DFT results

We ran MACE-MPA-0 (machine-learned potential) on YFeIrSi2 (I-4m2) (remark: without LO-TO splitting) and found that its maximum zone-center phonon frequency (no LO-TO splitting) is 395 cm-1.